Calculated properties

Q: What does r2SCAN+rVV10 give for a full inhibitor layer of methanesulfonic acid (bound by MeSO3H → CH3SO3* + ½ H2) on bare W(110) surface (1.48 nm² periodic slab, molecular surface concentration 6.1 nm⁻²)?
A: The largest opening diameter after removal of the most weakly bound molecule is 0.6 Å, the fractional coverage based on van der Waals radii is 0.99, the diameter of the largest pinhole in the layer is 0.4 Å and the mean height of the topmost atoms of the molecules above the surface is 5.0 Å.

Q: What does r2SCAN+rVV10 give for a full inhibitor layer of methanethiol (bound by MeSH → CH3S* + ½ H2) on bare Cu(111) surface (1.48 nm² periodic slab, molecular surface concentration 6.1 nm⁻²)?
A: The largest opening diameter after removal of the most weakly bound molecule is 2.9 Å, the fractional coverage based on van der Waals radii is 0.96, the diameter of the largest pinhole in the layer is 0.6 Å and the mean height of the topmost atoms of the molecules above the surface is 4.1 Å.